At the r2SCAN level, the (11-20) face of Ge1 Mg2 Pt1 (P63/mmc, no. 194) shows a work function of 4.21 eV.

At the r2SCAN level, the (118) surface of Fe2Pt (I41/amd) shows a work function of 4.75 eV.

According to r2SCAN, the (130) face of As2 Ni5 O12 (C2/m, no. 12) has a work function of 5.96 eV.

According to r²SCAN+rVV10, the (001) surface of Ba3In4Bi4 (Immm) has a work function of 3.46 eV.